Computed values

Formula  Space group  Functional  R(450 nm) [%]  R(550 nm) [%]  R(633 nm) [%]  R(650 nm) [%]
TiWRe  Cmcm  DFT-r2SCAN  53  55  58  58